Calculations on an O atom (bonded to 3 Ga; 3.75 Å from the defect) at interstitial H (charge -1; as H on metal; nearest metals Ga at 1.8 Å, In at 2.0 Å, In at 2.7 Å, Ga at 3.2 Å and In at 3.4 Å) in a-InGaO (In:Ga = 1:2) with LAK on r²SCAN geometries (remark: such values missed their lab check; a learned potential made the glass; usually not the lowest form at this charge) yield a NQCC C_Q for ¹⁷O of 4.32 MHz.
Calculations on an O atom (bonded to 3 Ga; 2.89 Å from the defect) at an O vacancy holding one H (charge +1; as H on metal; the missing O was bonded to 1 Ga and 3 Zn; nearest metals Ga at 1.8 Å, Zn at 2.1 Å, Zn at 2.6 Å, Zn at 2.8 Å and Ga at 3.2 Å) in amorphous Ga-Zn oxide (Ga:Zn = 1:5) with LAK on r²SCAN geometries (remark: such values missed their lab check; a learned potential made the glass) yield a NQCC C_Q for ¹⁷O of 4.89 MHz.
With r²SCAN, we obtain for an O atom (bonded to 2 In, 1 Ga and 1 Zn; 2.60 Å from the defect) at an O vacancy holding two H (charge +2; as one H on metal and a hydroxyl; the missing O was bonded to 2 Ga and 1 Zn; nearest metals Ga at 1.7 Å, Zn at 2.1 Å, Ga at 2.9 Å, Ga at 3.1 Å and Zn at 3.3 Å) in amorphous multicomponent oxide with In, Ga and Zn cations in a mole ratio of 1:2:1 (remark: such values missed their lab check; a learned potential made the glass; includes a lasting rearrangement of the glass) a NQCC C_Q for ¹⁷O of 3.59 MHz and a quadrupolar asymmetry of 0.13.
With LAK on r²SCAN geometries, we obtain for an O atom (bonded to 4 Zn; 3.34 Å from the defect) at interstitial H (charge +1; as a hydroxyl; nearest metals Zn at 2.3 Å, Zn at 2.4 Å, Ga at 2.6 Å, Zn at 2.7 Å and Zn at 3.1 Å) in amorphous Ga-Zn oxide (Ga:Zn = 1:2) (remark: such values missed their lab check; a learned potential made the glass; includes a lasting rearrangement of the glass; the sign means little, as η is near 1) a NQCC C_Q for ¹⁷O of -1.58 MHz.
Calculations on an O atom (bonded to 2 In and 1 Zn; 3.59 Å from the defect) at an O vacancy (charge 0; the missing O was bonded to 1 In and 3 Zn; nearest metals In at 1.8 Å, Zn at 1.9 Å, Zn at 2.1 Å, Zn at 2.7 Å and Zn at 3.7 Å) in amorphous multicomponent oxide with In, Ga and Zn cations in a mole ratio of 5:1:6 with HSE06 on r²SCAN geometries (remark: such values missed their lab check; a learned potential made the glass) yield a NQCC C_Q for ¹⁷O of 3.63 MHz.
Calculations on an O atom (bonded to 3 Ga and 1 Zn; 3.47 Å from the defect) at an O vacancy holding two H (charge +2; as one H on metal and a hydroxyl; the missing O was bonded to 3 Ga; nearest metals Ga at 1.8 Å, Ga at 1.8 Å, Ga at 2.5 Å, Ga at 3.3 Å and Ga at 3.4 Å) in a-GaZnO (Ga:Zn = 5:1) with r²SCAN (remark: such values missed their lab check; a learned potential made the glass) yield a NQCC C_Q for ¹⁷O of -2.99 MHz and a quadrupolar asymmetry of 0.50.
Calculations on an O atom (bonded to 1 In and 2 Zn; 3.38 Å from the defect) at an O vacancy holding one H (charge -1; as H on metal; the missing O was bonded to 1 In and 3 Zn; nearest metals Zn at 1.7 Å, In at 1.8 Å, Zn at 2.2 Å, Zn at 2.5 Å and Zn at 3.5 Å) in amorphous In-Ga-Zn oxide (In:Ga:Zn = 1:1:2) with HSE06 on r²SCAN geometries (remark: such values missed their lab check; a learned potential made the glass; it may ionize in a larger cell; metals trap two of the electrons, and in HSE06 such forms are almost never as stable as charge +1) yield a NQCC C_Q for ¹⁷O of 4.83 MHz.
Calculations on an O atom (bonded to 2 Ga and 1 Zn; 2.83 Å from the defect) at interstitial H (charge -1; as H on metal; nearest metals Ga at 1.6 Å, Ga at 2.7 Å, Zn at 2.8 Å, Zn at 3.0 Å and Ga at 3.0 Å) in a-GaZnO (Ga:Zn = 2:1) with LAK on r²SCAN geometries (remark: such values missed their lab check; a learned potential made the glass; usually not the lowest form at this charge; includes a lasting rearrangement of the glass) yield a NQCC C_Q for ¹⁷O of 3.31 MHz.
Calculations on an O atom (bonded to 2 Ga and 1 Zn; 3.28 Å from the defect) at an O vacancy holding one H (charge +1; as H on metal; the missing O was bonded to 1 Ga and 3 Zn; nearest metals Zn at 1.7 Å, Zn at 2.0 Å, Ga at 2.1 Å, Zn at 2.9 Å and Ga at 3.4 Å) in amorphous Ga-Zn oxide (Ga:Zn = 1:1) with LAK on r²SCAN geometries (remark: such values missed their lab check; a learned potential made the glass; the sign means little, as η is near 1) yield a NQCC C_Q for ¹⁷O of -4.11 MHz.
With LAK on r²SCAN geometries, we obtain for an O atom (bonded to 3 In and 1 Ga; 3.32 Å from the defect) at an O vacancy holding two H (charge +2; as one H on metal and a hydroxyl; the missing O was bonded to 2 In and 2 Ga; nearest metals Ga at 1.9 Å, In at 2.2 Å, In at 2.3 Å, Ga at 3.3 Å and Ga at 3.5 Å) in a-InGaO (In:Ga = 2:1) (remark: such values missed their lab check; a learned potential made the glass; the sign means little, as η is near 1) a NQCC C_Q for ¹⁷O of 1.82 MHz.
Calculations on an O atom (bonded to 2 Ga and 1 Zn; 3.13 Å from the defect) at an O vacancy (charge 0; the missing O was bonded to 1 Ga and 2 Zn; nearest metals Zn at 1.5 Å, Ga at 1.7 Å, Zn at 1.9 Å, Ga at 3.2 Å and In at 3.6 Å) in amorphous multicomponent oxide with In, Ga and Zn cations in a mole ratio of 1:4:1 with LAK on r²SCAN geometries (remark: such values missed their lab check; a learned potential made the glass; includes a lasting rearrangement of the glass) yield a NQCC C_Q for ¹⁷O of 5.47 MHz.
With r²SCAN, we obtain for an O atom (neighbours Zn at 1.92 Å (which has 4 O), Zn at 2.00 Å (4 O), Zn at 2.16 Å (4 O), In at 2.16 Å (5 O); 2.33 Å from the defect) at an O vacancy holding one H (charge +1; as H on metal; the missing O was bonded to 3 In and 1 Zn; nearest metals In at 2.0 Å, Zn at 2.3 Å, In at 2.4 Å, In at 2.5 Å and Zn at 2.8 Å) in amorphous multicomponent oxide with In, Ga and Zn cations in a mole ratio of 2:1:3 (remark: such values missed their lab check; a learned potential made the glass) a NQCC C_Q for ¹⁷O of 1.67 MHz and a quadrupolar asymmetry of 0.62.
With LAK on r²SCAN geometries, we obtain for an O atom (bonded to 3 In and 1 Ga at 1.87 to 2.31 Å) in amorphous multicomponent oxide with In, Ga and Zn cations in a mole ratio of 3:2:1 (undefected host, quenched structure no. 5) (remark: such values missed their lab check; a learned potential made the glass; the sign means little, as η is near 1) a NQCC C_Q for ¹⁷O of -1.89 MHz.
Calculations on an O atom (bonded to 1 Ga and 2 Zn at 1.82 to 2.10 Å) in amorphous multicomponent oxide with In, Ga and Zn cations in a mole ratio of 5:1:3 (undefected host, quenched structure no. 5) with LAK on r²SCAN geometries (remark: such values missed their lab check; a learned potential made the glass) yield a NQCC C_Q for ¹⁷O of 2.12 MHz.
Calculations on an O atom (bonded to 2 In, 1 Ga and 1 Zn; 3.45 Å from the defect) at an O vacancy (charge 0; the missing O was bonded to 2 In, 1 Ga and 1 Zn; nearest metals Zn at 1.4 Å, In at 1.8 Å, In at 2.3 Å, Ga at 2.7 Å and Ga at 3.8 Å) in amorphous multicomponent oxide with In, Ga and Zn cations in a mole ratio of 2:3:1 with HSE06 on r²SCAN geometries (remark: such values missed their lab check; a learned potential made the glass) yield a NQCC C_Q for ¹⁷O of 3.35 MHz.
With LAK on r²SCAN geometries, we obtain for an O atom (bonded to 2 In and 1 Ga; 2.69 Å from the defect) at an O vacancy with one H 4.0 Å away (charge -1; as H on metal; the missing O was bonded to 1 In, 1 Ga and 1 Zn; the metals nearest to the vacant site are Ga at 1.4 Å, In at 1.7 Å, Zn at 2.2 Å, Zn at 3.3 Å and In at 3.5 Å) in non-crystalline InGaZnO$_{4}$ (remark: such values missed their lab check; a learned potential made the glass; metals trap two of the electrons, and in HSE06 such forms are almost never as stable as charge +1; the sign means little, as η is near 1) a NQCC C_Q for ¹⁷O of 4.41 MHz.
Calculations on an O atom (bonded to 1 In and 3 Zn at 1.91 to 2.22 Å) in amorphous In-Zn oxide (In:Zn = 1:2) (defect-free, quenched sample 4) with LAK on r²SCAN geometries (remark: such values missed their lab check; a learned potential made the glass) yield a NQCC C_Q for ¹⁷O of -1.17 MHz.
Calculations on an O atom (bonded to 1 In and 3 Zn; 3.15 Å from the defect) at an O vacancy with one H 2.7 Å away (charge -1; as H on metal; the missing O was bonded to 4 Zn; the metals nearest to the vacant site are Zn at 1.6 Å, Zn at 1.7 Å, Zn at 1.7 Å, Zn at 2.8 Å and Zn at 3.1 Å) in a-InZnO (In:Zn = 1:5) with LAK on r²SCAN geometries (remark: such values missed their lab check; a learned potential made the glass; metals trap two of the electrons, and in HSE06 such forms are almost never as stable as charge +1) yield a NQCC C_Q for ¹⁷O of 1.18 MHz.
Calculations on an O atom (bonded to 3 In; 2.94 Å from the defect) at interstitial H (charge -1; as H on metal; nearest metals Zn at 1.6 Å, In at 1.9 Å, In at 3.0 Å, In at 3.4 Å and In at 3.5 Å) in amorphous multicomponent oxide with In, Ga and Zn cations in a mole ratio of 3:1:1 with r²SCAN (remark: such values missed their lab check; a learned potential made the glass; usually not the lowest form at this charge) yield a NQCC C_Q for ¹⁷O of 5.67 MHz and a quadrupolar asymmetry of 0.36.
Calculations on an O atom (bonded to 3 In and 1 Zn at 2.02 to 2.43 Å) in a-InZnO (In:Zn = 2:1) (undefected host, quenched structure no. 4) with LAK on r²SCAN geometries (remark: such values missed their lab check; a learned potential made the glass) yield a NQCC C_Q for ¹⁷O of 1.69 MHz.
Calculations on an O atom (bonded to 4 Ga; 3.22 Å from the defect) at interstitial H (charge -1; as a hydroxyl; nearest metals Ga at 2.6 Å, In at 2.7 Å, Ga at 2.8 Å, Ga at 3.1 Å and Ga at 3.2 Å) in a-InGaO (In:Ga = 1:5) with LAK on r²SCAN geometries (remark: such values missed their lab check; a learned potential made the glass; metals trap two of the electrons, and in HSE06 such forms are almost never as stable as charge +1; includes a lasting rearrangement of the glass) yield a NQCC C_Q for ¹⁷O of 3.17 MHz.
Calculations on an O atom (bonded to 2 In and 1 Ga; 3.62 Å from the defect) at interstitial H (charge +1; as a hydroxyl; nearest metals In at 2.7 Å, In at 2.7 Å, In at 2.8 Å, Ga at 3.1 Å and In at 3.5 Å) in a-InGaO (In:Ga = 3:1) with r²SCAN (remark: such values missed their lab check; a learned potential made the glass) yield a NQCC C_Q for ¹⁷O of 4.62 MHz and a quadrupolar asymmetry of 0.77.
With HSE06 on r²SCAN geometries, we obtain for an O atom (bonded to 1 In, 1 Ga and 1 Zn; 3.88 Å from the defect) at an O vacancy (charge +2; the missing O was bonded to 3 In; nearest metals In at 2.5 Å, In at 2.6 Å, In at 3.0 Å, Zn at 3.2 Å and Zn at 3.4 Å) in amorphous multicomponent oxide with In, Ga and Zn cations in a mole ratio of 3:1:2 (remark: such values missed their lab check; a learned potential made the glass) a NQCC C_Q for ¹⁷O of 3.91 MHz.
Calculations on an O atom (bonded to 1 In, 1 Ga and 2 Zn at 1.86 to 2.20 Å) in amorphous multicomponent oxide with In, Ga and Zn cations in a mole ratio of 1:3:2 (undefected host, quenched structure no. 6) with r²SCAN with semicore states (remark: such values missed their lab check; a learned potential made the glass) yield a NQCC C_Q for ¹⁷O of 4.34 MHz.